DFT results

diffusion of Hf along the Σ11 (113)[11̄0] symmetric tilt GB in fcc Ir | DFT (PBEsol) (remark: the same calculation in r2SCAN missed its lab check) | substitutional Hf energy relative to the most stable Hf site there: 0.00 eV | energy of the Hf_Ir–v_Ir pair above the most favourable Hf configuration there: 0.99 eV
Hf diffusion along the Rh(111)/O-terminated α-quartz SiO₂(0001) coincidence interface, near-coincidence 13:4 cell, rotated through 13.9°, SiO₂ layer under -1.5% and -1.5% in-plane strain | r2SCAN meta-GGA (remark: this method missed its lab check; an idealized interface) | substitutional Hf energy relative to the most stable Hf site there: 0.00 eV